DFT results

With DFT-r2SCAN, we obtain for an O vacancy near the o-Hf0.5Zr0.5O2(100)/a-Al2O3 interface (depth 4.6 Å into o-Hf0.5Zr0.5O2 measured from interface 2, 1 Hf + 2 Zr coordination) (remark: one site in one model; a metastable level in HSE06; the same calculation in HSE06 missed its lab check) a CTL (0/-1) relative to the o-Hf0.5Zr0.5O2 VBM of 4.34 eV and a CTL (-1/-2) relative to the o-Hf0.5Zr0.5O2 VBM of 4.27 eV.